Calculated properties

crystal; system; method; shortest bond from adsorbate Hf to surface Pt [Å]
TDMAHf on a bare platinum (111) surface; molecular adsorbate, areal density 0.94 nm⁻²; rev-vdW-DF2; 2.82